DFT results

Task: estimate the SevenNet-l3i5 (machine-learned potential) result for BaMn$_2$Sb$_2$ (space group I4/mmm, tetragonal) (remark: not the ground state).
Answer: ΔE$_f$ -0.4 eV atom⁻¹

Task: estimate the PBE+D3(BJ) result for a sheet of TiSnS4 (space group P2/m) (1 layer).
Answer: energy of cleavage 0.4 J m⁻²

Q: What does DFT (LDA) give for a nanosheet of 3R-ZnIn$_2$S$_4$ (1 layer) (remark: doubtful: it includes the strain energy of another functional's geometry)?
A: The ΔE$_f$ is -0.6 eV atom⁻¹.

Task: estimate the rev-vdW-DF2 result for the (110) WGeSi surface (space group I4mm, tetragonal) (11.5 Å film).
Answer: average DOS within approximately ±0.2 eV of the Fermi level 0.621 states/eV per atom

Q: What does revPBE give for the (100) ZrVP surface (space group Pnma, orthorhombic) (9.8 Å film)?
A: The workfunction is 4.1 eV.

Q: What does DFT-PBE give for the (001) Co surface (space group Fm$\bar{3}$m, cubic) (5.3 Å film)?
A: The surface energy γ is 2.6 J m⁻².
When Co (Fm-3m) is measured, the mean surface energy is 2.282 J/m² (high temperature, near melting point).

Q: What does DFT (LDA) give for Vac$_{\mathrm{Zn}}^{0}$ in K$_4$ZnPAs (space group R3m, rhombohedral) (28-atom cell)?
A: The calculated maximum bandgap in the neighbourhood of the Fermi energy is 0.644 eV and the calculated HOMO-LUMO gap is 0.000 eV.

Q: What does DFT (LDA) give for the (100) surface of MoCo2B4 (space group Immm) (6.0 Å film)?
A: The surface energy γ is 3.6 J m⁻².

Task: estimate the r2SCAN+D3(BJ) result for the (100) surface of GeSiN2O (space group P21) (9.7 Å film).
Answer: CBM depth below vacuum 3.7 eV

Task: estimate the DFT-PBEsol result for Fe$_{\mathrm{Ru}}$ in Ru$_2$NiAl$_3$ (space group Cmmm, orthorhombic) (12.5% Fe).
Answer: unit-cell parameter a 4.087 Å, cell length b 12.29 Å, lattice parameter c 3.007 Å, average of the 14 shortest interatomic distances from the doping site 2.690 Å and relative change in volume per atom -1.096 %

Q: What does PBE+D3(BJ) give for a nanosheet of Sn$_2$PtS$_2$Se$_4$ (space group Cm, monoclinic) (1 layer)?
A: The CBM depth below vacuum is 4.7 eV.

Q: What does PET-OMat-S (machine-learned potential) give for SnSi$_2$CGe$_2$ (space group Imm2, orthorhombic)?
A: The ΔE$_f$ is 0.4 eV atom⁻¹.

Task: estimate the DFT-PBE result for Mg2Hg (space group Pnma).
Answer: average DOS within approximately ±0.4 eV of the Fermi level 0.344 states/eV per atom

Q: What does rev-vdW-DF2 give for HfSn$_2$S$_5$Se (space group Cm, monoclinic)?
A: The electron effective mass m* is 0.71 m0.

Q: What does DFT (LDA) give for Bi$_{\mathrm{Si}}$ (next to 1 Si and 3 Sn) in Si$_3$CSn$_2$ (space group P3m1, trigonal) (1 in 12)?
A: The average DOS within approximately ±0.4 eV of the Fermi level is 0.212 states/eV per atom.

Q: What does WC give for Be$_3$ZnS$_2$Se$_2$ (space group R3m, rhombohedral) (remark: doubtful: it includes the strain energy of another functional's geometry)?
A: The ΔE$_f$ is -0.8 eV atom⁻¹.

Q: What does DFT (r2SCAN) give for the (11$\bar{2}$0) Cs$_2$O surface (space group R$\bar{3}$m, rhombohedral) (4.3 Å film) (remark: doubtful: it includes the strain energy of another functional's geometry)?
A: The surface energy γ is 0.1 J m⁻².

Task: estimate the rev-vdW-DF2 result for a nanosheet of PbSiAsSb (space group R3m, rhombohedral) (2 layers).
Answer: energy of cleavage 0.2 J m⁻²

Task: estimate the MACE-MPA-0 (machine-learned potential) result for Vac$_{\mathrm{O}}^{0}$ (site 6 of 6) in HfZr$_3$O$_8$ (space group Pmm2, orthorhombic) (24-atom cell, from the pure elements).
Answer: formation energy 5.7 eV

Q: What does hybrid DFT (HSE06) give for the (11$\bar{2}$0) InGaP$_2$ surface (space group P3m1, trigonal) (4.0 Å film)?
A: The calculated minimum direct band gap is 2.738 eV.
When bulk Ga0.5In0.5P (alloy, F-43m) is measured, the band gap is 1.9 eV (298 K, direct, random alloy (disordered Ga/In)).

Q: What does DFT-PBEsol give for the (10$\bar{1}$0) hexagonal close-packed Pd surface (9.4 Å film)?
A: The average DOS within approximately ±0.2 eV of the Fermi level is 1.659 states/eV per atom.

Task: estimate the HSE06@PBE result for the (001) rock-salt NaF surface (space group Fm$\bar{3}$m, cubic) (4.5 Å film).
Answer: E$_{vac}$ − E$_{VBM}$ 8.6 eV

Q: What does HSE06@PBE give for Vac$_{\mathrm{O}}^{0}$ (site 4 of 4) in GeSi$_3$O$_8$ (space group C2, monoclinic) (24-atom cell)?
A: The calculated maximum bandgap in the neighbourhood of the Fermi energy is 6.000 eV and the calculated HOMO-LUMO gap is 6.000 eV.

Q: What does DFT-PBEsol give for a (110)-oriented slab of MnPtSb (about 11 Å thick, with Re for the outermost Mn)?
A: The average DOS within approximately ±0.2 eV of the Fermi level is 0.512 states/eV per atom, the spin polarisation in the vicinity of the Fermi level is 39.97 % and the largest atomic spin magnetic moment is 3.997 Bohr magnetons.